Task: estimate the DFT-r2SCAN result for a neutral Nb vacancy (next to 4 Mo and 4 Nb) in Nb3Mo (space group P4/mmm) (32-atom cell, Mo-rich).
Answer: formation energy 3.46 eV

Q: What does MACE-MPA-0 (machine-learned potential) give for a neutral O monovacancy in rhombohedral calcium titanate (space group #148) (40-atom supercell, elemental reference states)?
A: The formation energy is 5.39 eV.

Q: What does DFT-HSE06 give for a neutral Br monovacancy (site 3 of 3) in triclinic Li2TlMnBr6 (space group #2) (30-atom supercell, elemental reference states) (remark: doubtful: it includes the strain energy of another functional's geometry)?
A: The formation energy is 0.17 eV.

Q: What does rev-vdW-DF2 give for a neutral Ca vacancy in SrCaNi4Sn2 (space group P-6m2) (32-atom cell, from the pure elements) (remark: doubtful: it includes the strain energy of another functional's geometry)?
A: The formation energy is 3.29 eV.

Task: estimate the DFT-HSE06 result for a neutral Ca monovacancy in rhombohedral Ca3TaNb3N8 (space group #166) (30-atom supercell, elemental reference states) (remark: doubtful: it includes the strain energy of another functional's geometry).
Answer: formation energy 2.44 eV

Task: estimate the PET-OMat-S (machine-learned potential) result for a neutral Cl monovacancy (site 2 of 2) in monoclinic Rb4HCl2Br (space group #10) (32-atom supercell, elemental reference states).
Answer: formation energy 4.35 eV

Task: estimate the DFT-PBEsol result for neutral antisite Sb on the As sublattice (site 1 of 2) in rhombohedral Al5PAs2Sb2 (space group #160) (70-atom supercell, elemental reference states).
Answer: formation energy 0.62 eV

Task: estimate the DFT-r2SCAN result for a neutral Se vacancy in PdTeSe (space group P21/m) (48-atom cell, from the pure elements).
Answer: formation energy 0.87 eV

Q: What does DFT-PBEsol give for a neutral Co-on-Ni antisite in CoNi (space group P-3m1) (36-atom cell, Ni-rich)?
A: The formation energy is 0.00 eV.

Task: estimate the DFT (LDA) result for a neutral Ga monovacancy in orthorhombic GaAlNAs (space group #17) (32-atom supercell, elemental reference states) (remark: doubtful: it includes the strain energy of another functional's geometry).
Answer: formation energy 1.20 eV

Q: What does PET-MAD-S 1.6 (machine-learned potential) give for neutral antisite Cu on the Sc sublattice in trigonal CaScCu2Ge2 (space group #164) (24-atom supercell, elemental reference states)?
A: The formation energy is 2.94 eV.

Task: estimate the DFT-r2SCAN result for a neutral Pd-on-Cu antisite in Hf4PdCu (space group P4/mmm) (54-atom cell, from the pure elements).
Answer: formation energy -1.07 eV

Task: estimate the PET-MAD-S 1.6 (machine-learned potential) result for neutral antisite La on the Pd sublattice (site 1 of 3) in tetragonal La2Pd4Zn3In (space group #115) (30-atom supercell, elemental reference states).
Answer: formation energy 2.35 eV

Task: estimate the DFT-r2SCAN result for a neutral Pd monovacancy (next to 6 La and 3 Pd) in monoclinic La3Pd4 (space group #11) (lanthanum-rich, 28 atoms/cell).
Answer: formation energy 0.10 eV

Q: What does MS1 give for a neutral In monovacancy (next to 2 Sb and 4 Se) in tetragonal In4SbSe3 (space group #139) (32-atom supercell, elemental reference states) (remark: doubtful: it includes the strain energy of another functional's geometry)?
A: The formation energy is 0.47 eV.

Task: estimate the r²SCAN+SOC result for a neutral Ir-on-Pt antisite in W2Ir9Pt (space group P4/mmm) (48-atom cell, from the pure elements) (remark: doubtful: it includes the strain energy of another functional's geometry).
Answer: formation energy 0.22 eV

Task: estimate the rev-vdW-DF2 result for neutral antisite Se on the W sublattice (next to 4 S and 2 Se) in orthorhombic NbW3S2Se6 (space group #44) (24-atom supercell, elemental reference states) (remark: doubtful: it includes the strain energy of another functional's geometry).
Answer: formation energy 4.27 eV

Q: What does PET-OMAD-S (machine-learned potential) give for a neutral S monovacancy (site 3 of 3) in monoclinic Pb4SnS5 (space group #12) (30-atom supercell, elemental reference states) (remark: doubtful: it includes the strain energy of another functional's geometry)?
A: The formation energy is 2.10 eV.

Task: estimate the rev-vdW-DF2 result for a neutral Se vacancy in Y3SeS2 (space group P-3m1) (24-atom cell, from the pure elements) (remark: doubtful: it includes the strain energy of another functional's geometry).
Answer: formation energy 3.92 eV

Q: What does DFT-r2SCAN give for a neutral Sr vacancy (site 1 of 3) in Sr3CaFe4O12 (space group Amm2) (40-atom cell, from the pure elements)?
A: The formation energy is 8.87 eV.

Task: estimate the LAK result for a neutral Ru monovacancy (site 1 of 2) in cubic Ti6Ru7Al16 (space group #225) (29-atom supercell, elemental reference states) (remark: doubtful: it includes the strain energy of another functional's geometry).
Answer: formation energy 1.72 eV

Q: What does DFT-PBEsol give for a neutral Zn-on-Zr antisite (next to 3 Sc, 12 Zn and 1 Zr) in ScZr3Zn8 (space group P3m1) (36-atom cell, from the pure elements)?
A: The formation energy is 0.23 eV.

Task: estimate the BEEF-vdW result for a neutral Nb vacancy (site 4 of 4) in TaNb7N5 (space group Amm2) (26-atom cell, from the pure elements) (remark: doubtful: it includes the strain energy of another functional's geometry).
Answer: formation energy 2.10 eV

Task: estimate the r²SCAN+SOC result for a neutral Y monovacancy in trigonal Y3PtPd2In3 (space group #157) (27-atom supercell, elemental reference states) (remark: doubtful: it includes the strain energy of another functional's geometry).
Answer: formation energy 3.28 eV